## a Ga vacancy near the interface of Al2SiO5 on GaN(0001), 0.8 Å into the GaN from interface 1, the Ga face, (0001), of GaN against Al2SiO5, at a site bonded to 3 N + 1 O
HSE06 results
remark: one site in one model; the defect moves or rebonds away from this site; includes a wider rearrangement of the stack; not converged with the cell's size; this method missed its lab check
(+3/+1) charge transition level above the a-Al₂SiO₅ VBM: 2.14 eV
conduction band minimum of amorphous Al₂SiO₅ minus the (+3/+1) charge transition level: 3.57 eV